{"formula": "InGaZnO4 (amorphous, quench rate = 270 K/ps)", "case": "O atom (bonded to 3 In and 2 Zn; 3.64 Å from the defect) at interstitial H (charge +1; as a hydroxyl; nearest metals Zn at 2.4 Å, Zn at 2.5 Å, Ga at 2.6 Å, In at 2.8 Å and Zn at 2.8 Å)", "xc": "LAK on r2SCAN geometries", "remark": "such values missed their lab check; a learned potential made the glass; includes a lasting rearrangement of the glass", "NQCC C_Q for ¹⁷O [MHz]": 1.56}